Ba2ScBiSn2O9 in Cmmm by DFT (LDA) (remark: doubtful: it includes the strain energy of another functional's geometry) -> formation enthalpy -2.5 eV per atom